Computed values

| formula | space group | system | functional | remark | result |
|---|---|---|---|---|---|
| IGZO | No. 10 | tungsten dopant on an indium site paired with the oxygen self-interstitial, with its cations ordered, on the In site with 6 O neighbours at a mean 2.19 Å, net spin 0 μB at charge +1 and 1 μB at charge 0, in a metastable form at charge +1 | r2SCAN | one charge would lose its carrier to a band; such values missed their lab check | reorganization energy in charge state +1, from the optimized geometry of charge state 0 0.88 eV; Huang–Rhys factor in charge state +1, starting from the geometry of charge state 0 22; effective phonon energy ħΩ in charge state +1, along the +1/0 configuration coordinate 34 meV; effective phonon energy ħΩ in charge state 0, along the +1/0 configuration coordinate 33 meV; emission FWHM at 0 K for hole capture in charge state 0 0.46 eV |
| missing oxygen atom near the interface of o-Hf0.5Zr0.5O2(100) on a-Al2O3 | - | 0.8 Å into the orthorhombic Hf0.5Zr0.5O2 from interface 1, at a site bonded to 1 Al + 1 Hf + 1 Zr, Fermi level at the VBM of orthorhombic Hf0.5Zr0.5O2, against O2 molecules | HSE06 | one site in one model; not checked against measurements | formation energy of the defect with charge q = +2 -2.74 eV; formation energy of the defect with charge q = +1 1.75 eV; formation energy of the defect with charge q = 0 6.38 eV |
| MoOCl3F + HF → MoOCl2F2 + HCl (gas-phase protonolysis) | - | - | r2SCAN-D4//ωB97X-D3(BJ) | the same calculation in ωB97M-V missed its lab check on activation energies | enthalpy of the singlet transition state relative to the separated reactants at 298 K 10.0 kJ mol⁻¹ |
| hydroxylated monoclinic HfO2(-111), with 2.3 terminal OH and 2.3 bridging OH per nm² | - | reaction O-H* + SiH2(NHtBu)2 → O-SiH2(NHtBu)* + tBuNH2 (first ligand exchange), 1.31 nm² cell | HSE06-D3(BJ)//r2SCAN+rVV10 | not checked against measurements | final-state energy with the by-product desorbed, referenced to the isolated reactants -0.60 eV; reaction energy from separated reactants to separated products at the most favorable site found -1.95 eV; net energy change for adsorption plus surface reaction, starting from separated reactants and excluding product desorption -1.29 eV; energy required to desorb the gaseous product 0.69 eV |
| AlN(0001), with three F for every four top Al atoms | - | surface Al atom (bonded to 3 N, and to Br of the adsorbate; 1.8 Å below the adsorbate-free surface's top heavy atom) beside intact adsorbed HBr, coverage 1.00 per nm² | r2SCAN on r2SCAN+rVV10 geometries | the slab has an unscreened polarization field; at best metastable, as a reacted form is lower; a bond of the surface opens | net Bader charge of the aluminum atom in the ground state 2.38 e; Bader atomic charge q(Al) in the core-hole final state, hole charge counted 2.54 e |
| (0001)-oriented wurtzite-type Al0.86B0.14N between W-terminated WN(0001) electrodes at zero bias | - | 8 cation planes thick, ordered alloy with zigzag chains of the rarer cation, NiAs-type WN strained to fit the film, single domain | RPBE on r2SCAN+rVV10 geometries | the same calculation in r2SCAN+rVV10 missed its lab check; the electrode is strained by up to 5.5%; an interface reacted; includes any change in the interface's bonding | ΔΦB for electrons (P away from electrode − P toward electrode) -0.30 eV |
| CH3OH* + O* → CH3O* + OH* over Mo(110) at an O precoverage of 10.7 per nm² | - | 1.12 nm² cell | rev-vdW-DF2 | this method missed its lab check on clean surfaces' barriers; the layer rearranges into a lower form than its reference; the layer has a lower arrangement that the search missed; the layer rearranges into a higher form than its reference, and a lower one may exist | transition-state energy relative to the separately adsorbed products 1.39 eV |
| (Zn, F) co-doped rutile TiO2 with 1 Zn replacing Ti and 2 F replacing O in 16 formula units | - | lowest arrangement found, stress-free, space group C2/m, the ideal rutile cell's axes a ≤ b, single domain at 0 K and fixed strain | r2SCAN+rVV10 with PBEsol's Born charges and ε∞ | this method missed its lab check; a very soft mode makes the permittivity uncertain along one axis; functionals disagree on whether it's polar; undoped rutile TiO2 comes out much too soft | min. principal dielectric constant (static) 186; second-largest principal static dielectric constant 406; ε_static (largest eigenvalue) 970 |
| AlH(CH3)2 adsorbed on Al/Ir-terminated IrAl(110) precovered with 2.9 PF3 per nm² | - | 1.02 nm² cell | RPBE//rev-vdW-DF2 | the same calculation in rev-vdW-DF2 missed its lab check on clean surfaces; a bond is so stretched that an adsorbate may be little more than its pieces; it may split as it lands | change in adsorption energy relative to the clean surface (positive = weaker binding) 0.58 eV |
| biaxially strained (−3.0%) clean Ge(001)-(2×1) | - | reaction Si2H6(g) → SiH3* + SiH3* (dissociative adsorption; the two halves go to the two atoms of one dimer) at whichever two nearby dimer atoms give the lowest path (bare Ge and bare Ge), 2.41 nm² cell | r2SCAN+rVV10 | - | TS bond distance Si-Ge, shorter of the two bonds formed in the reaction 2.53 Å; TS bond distance Si-Ge, longer of the two bonds formed in the reaction 2.66 Å; TS bond length of the Si–Si bond that is cleaved 2.58 Å; lower bound on ν‡ (imaginary mode, absolute value) 187 cm^-1 |
| reaction AlI* → Al* + I* on Al/Cu-terminated θ-CuAl2(101) | - | - | RPBE//rev-vdW-DF2 | - | reaction barrier measured from the adsorbed reactant 0.37 eV; transition-state energy relative to the gas-phase reactant -1.37 eV |
| bare Ir(111) | - | N atom (bonded to 2 C and Zr; one of 2 alike) of intact adsorbed Zr(NEtMe)4, coverage 0.63 per nm² | RPBE ΔSCF on r2SCAN+rVV10 geometries | its lab check passed, but had no case like this | N 1s binding energy (referenced to the Fermi level, calibrated to one measured line) 397.37 eV |
| zinc blende gallium phosphide | No. 216 | zirconium dopant on a gallium site, net spin 0 μB at charge +1 and 1 μB at charge 0 | DD-r2SCAN | - | mass-weighted atomic displacement between the relaxed +1 and 0 charge states 1.11 amu^½ Å; ΔR_max between charge states +1 and 0 0.04 Å |
| amorphous In-Zn oxide (In:Zn = 1:5) | - | O atom (bonded to 1 In and 3 Zn; 2.86 Å from the defect) at an O vacancy holding two H (charge +2; as one H on metal and a hydroxyl; the missing O was bonded to 2 In and 2 Zn; nearest metals Zn at 1.8 Å, In at 2.4 Å, In at 2.4 Å, Zn at 2.8 Å and Zn at 3.6 Å) | HSE06 on r2SCAN geometries | such values missed their lab check; a learned potential made the glass | NQCC C_Q for ¹⁷O -3.23 MHz |
| amorphous Ga-Zn oxide (Ga:Zn = 1:1) | - | Ga atom (bonded to 4 O at 1.80 to 1.89 Å), defect-free, quenched sample 5 | r2SCAN with semicore states | such values missed their lab check; a learned potential made the glass | ⁷¹Ga quadrupole coupling C_Q (eQV_zz/h) -20.5 MHz |
| Ta2C | P-3m1 | O migration by the interstitial mechanism, in the fastest direction, within the (001) plane | r2SCAN+rVV10 + harmonic transition-state theory on rescaled r2SCAN geometries and vibrations | not checked against measurements; one saddle of the network is mostly a move of host atoms, with an assumed prefactor | log₁₀ D (D in m²/s) at 100 °C -31.0; log₁₀ D (D in m²/s) at 400 °C -20.1; log₁₀ D (D in m²/s) at 800 °C -15.0; diffusion Ea (local Arrhenius slope, 400 °C) 1.82 eV; common logarithm of the diffusion frequency factor D₀ in m²/s at 400 °C -6.4 |
| SiH2Cl2 adsorbed on bare GaSb(110) | - | coverage 0.63 per nm², reacted: split into SiH2Cl (on Sb) and Cl (on Ga), 1 Si-Cl bond opened | rev-vdW-DF2//r2SCAN+rVV10 | the same calculation in r2SCAN+rVV10 missed its lab check; other products may be lower | reactive adsorption energy relative to the gas-phase molecule (negative = exothermic) -0.77 eV |
| cobalt | No. 225 | substitutional beryllium atom | RPBE | - | site-projected magnetic moment at the solute, μ_solute -0.1 Bohr magnetons; change in total magnetic moment due to the defect -2.2 Bohr magnetons |
| the reaction CFO* → CO* + F* on Rh(100) | - | - | optB88-vdW//rev-vdW-DF2 | not checked against measurements | energy change of the surface reaction, each species adsorbed on its own -0.83 eV |
| hydroxyl-covered wurtzite-type ZnO(0001) bearing 5.6 bridge-bonded OH groups per square nanometer | - | F atom (bonded to 2 Zn of the surface) of reacted NF3 (split into NO (with O from the slab, on O) and 3 × F (on Zn)), coverage 0.92 per nm² | r2SCAN on r2SCAN+rVV10 geometries | the slab has an unscreened polarization field; other products may be lower | net Bader charge of the fluorine atom in the ground state -0.79 e; Bader atomic charge q(F) in the core-hole final state, hole charge counted -0.05 e; ΔN_Bader of the adsorbate (core-hole state minus ground state, overestimates charge transfer) 0.22 |
| Mg_Ti in a-Ti47N33O20 | - | mean over sites | RPBE on r2SCAN geometries | not checked against measurements; a learned potential made the glass; sites were chosen for an easy hop of the host's atom | vacancy binding energy, Eb, with a neighbouring Ti vacancy (positive if attractive) 0.11 eV; vacancy-mechanism activation energy referenced to Ti self-diffusion, ΔEm − Eb with Eb positive for attraction -0.72 eV |
| amorphous In-Ga-Zn oxide (In:Ga:Zn = 2:1:2) | - | O atom (neighbours Zn at 1.92 Å (which has 4 O), Zn at 2.00 Å (4 O), In at 2.05 Å (6 O)), defect-free, quenched sample 7 | LAK ΔSCF on r2SCAN geometries | not checked against measurements; a learned potential made the glass | XPS chemical shift ΔEb of the O 1s level relative to its mean in the defect-free film -0.65 eV |
| Ti(CH3)Cl3(ads) → TiCl3(ads) + CH3(ads) on Si-terminated TiSi2(111) (C54 phase) precovered with 3.7×10¹⁴ N(CH3)2 per cm² | - | 1.36 nm² cell | optB88-vdW//rev-vdW-DF2 | the same calculation in rev-vdW-DF2 missed its lab check on clean surfaces' barriers; the barrier may be far too high, as the path may not begin at the reactant's lowest pose | reaction barrier measured from the adsorbed reactant 0.74 eV |
| zinc blende indium phosphide | No. 216 | rhodium dopant on an indium site, net spin 2 μB at charge 0 and 3 μB at charge -1 | HSE06 | the spin is unsure; such barriers missed their lab check, and real ones can be far lower | electron capture barrier Eb (classical, CCD, initial charge state q = 0) 0.17 eV; nonradiative electron capture barrier in the Marcus approximation, charge state 0 before capture 0.18 eV; Marcus barrier for hole capture in charge state -1 0.47 eV |